Calculated properties

Cu2NBr (space group P-4m2) by DFT-PBEsol -> calculated density 5.803 g cm⁻³, mean nearest-neighbor separation 2.065 Å, unit-cell edge length a 3.293 Å, cell length c 5.831 Å, Br-site bond length averaged over the 4 nearest neighbours 2.574 Å
InGaTe2 (space group P3m1) by r2SCAN+D3(BJ) -> calculated direct gap Eg,dir 0.697 eV
Li₂ClF (space group P4/mmm), uniaxially strained by -1.5% along [100] by PBE+D3(BJ) (remark: doubtful; without LO-TO splitting) -> highest optical phonon frequency at Γ 521 1/cm
Sc₃PbC (space group Pm3̄m) by DFT-PBE -> volume per atom 19.0 Å³ per atom
InAl₂P₃ (space group Pmm2) by PW91 -> calculated band gap 1.57 eV
Ge2Sb2S5 (space group Cm) by HSEsol -> calculated direct gap Eg,dir 0.754 eV
CdMnCl4, sheet, +2% uniaxial strain in its plane, at right angles to a shortest lattice vector by DFT-PBE (remark: doubtful) -> conduction-band effective mass 1.03 m₀
LiCrAsCl (space group P3m1) by DFT-PBE -> calculated density 3.889 g cm⁻³, mean nearest-neighbor separation 2.568 Å, unit-cell edge length a 3.596 Å, cell length c 6.455 Å, Cl-site bond length averaged over the 6 nearest neighbours 2.687 Å
CdZnSeTe (space group P3m1) by PBE+D3 -> calculated band gap 0.68 eV
InGaO₃ (space group Cm) by AM05 -> calculated direct gap Eg,dir 0.968 eV [measured: InGaO3 (β-Ga2O3 type, C2/m): band gap 3.3 eV (approximate)]
PbSrTa₂O₆ (space group P4/mmm), (110) plane strained biaxially by +1.5%, remaining dimensions unchanged by PET-OMAD-S (machine-learned potential) -> E_strained − E_unstrained 7.552 meV atom⁻¹, average of the two in-plane principal stresses (tension taken as positive) 5.939 GPa
CdI2-type HfSe₂ by r2SCAN+rVV10 -> volume per atom 25.2 Å³ per atom